{"compound": "cubic Ni3Si (trinickel silicide)", "space_group": "Pm-3m", "system": "L1_2 phase, under uniaxial tensile stress along [100]", "method": "DFT (r2SCAN)", "remark": "run without spin, though a magnetic state lies lower at the highest stress; past the first instability in r2SCAN", "spacing of the Ni-Ni neighbours stretched most by the load at 20% strain in tension [Å]": 2.660, "spacing of the Ni-Ni neighbours stretched most by the load at 22.5% strain in tension [Å]": 2.691, "spacing of the Ni-Ni neighbours stretched most by the load at 25% strain in tension [Å]": 2.723, "spacing of the Ni-Ni neighbours stretched most by the load at 27.5% strain in tension [Å]": 2.754, "spacing of the Ni-Ni neighbours stretched most by the load at 30% strain in tension [Å]": 2.786, "spacing of the Ni-Ni neighbours stretched most by the load at 32.5% strain in tension [Å]": 2.819}